Simulation summary

Ba6ZrO8 (space group Fm-3m) was studied in r2SCAN, where its distance between the nearest zirconium and oxygen atoms equals 2.16 Å and its distance between the nearest barium and oxygen atoms equals 2.69 Å.
Within r2SCAN, the (001) surface plane of SrRuO3 (SRO) (space group C222_1, #20) (top layer half a layer of SrO, then O and Ru) is found to have an atom-projected moment m of the Ru atoms closest to the surface of 1.14 μ_B.
the N1 Ti2 Zr1(010) surface (space group Cmmm, #65) (top layer Ti, then ZrN) was studied in r2SCAN, where its E_vac − EF equals 3.5 eV.
The (110) surface plane of EuAl3(BO3)4 (europium aluminum borate) (space group C2, #5) (top layer O, then O, B and O, from the bulk band edges) was studied in HSE06, where its ionisation energy equals 8.9 eV.
Within r2SCAN with HSE06 band edges, interstitial O in CaSnO3 (space group R-3) (remark: further charges may be stable) is found to have a (3+/+) level relative to the valence band maximum of 0.37 eV, a (3+/+) level's depth below the conduction band minimum of 4.42 eV, a (+/0) level relative to the valence band maximum of 1.21 eV, a (+/0) level's depth below the conduction band minimum of 3.59 eV, a (0/-) level relative to the valence band maximum of 3.23 eV and a (0/-) level's depth below the conduction band minimum of 1.56 eV.
Within r2SCAN, a Pt–Te defect pair (Pt(Si)–Te(Si)) in diamond cubic silicon (space group Fd-3m, #227) is found to have a lowest total energy found for defects 3.85 Å apart minus that of the nearest pair in the 0 charge state of 0.51 eV, a lowest total energy found for defects 4.52 Å apart minus that of the nearest pair in the 0 charge state of 0.82 eV and a lowest total energy found for defects 5.45 Å apart minus that of the nearest pair in the 0 charge state of 1.00 eV.
Br1 Sb1 Te1 (space group P3m1, #156) was studied in r2SCAN+rVV10, where its distance between the nearest antimony and tellurium atoms equals 2.96 Å and its distance between the nearest antimony and bromine atoms equals 3.05 Å.
Within r2SCAN+rVV10, Hf1 Se1 Ta1 (space group P4/nmm, #129) is found to have a strain ε of the layer when freed from the bulk of -0.3 %, a bulk interlayer spacing of 9.82 Å and a shortest interlayer contact of 3.66 Å.